Calculated properties

- near-interfacial V_O defect with one N atom added, a-HfO2 on a-InGa3Zn2O8, in the amorphous HfO2, 5.8 Å away from interface 1: HISS (remark: one site in one model; a lower structure may be missing; includes a wider rearrangement of the stack; not checked against measurements) binding energy (positive if bound) relative to a free N atom (Fermi level at the VBM of amorphous InGa3Zn2O8) 9.98 eV, binding energy (positive if bound) relative to a free N atom (Fermi level at mid-gap of amorphous InGa3Zn2O8) 4.26 eV
- wurtzite aluminium nitride, Al-site Ni, charge 0, spin 3/2, about C3v symmetry, nucleus: Ni with 4 N at 1.93 to 1.95 Å, part of the defect and with the most spin: HSE06 hybrid DFT (remark: not checked against measurements) quadrupole coupling eQVzz/h of ⁶¹Ni -4.56 MHz, field-gradient asymmetry η 0.00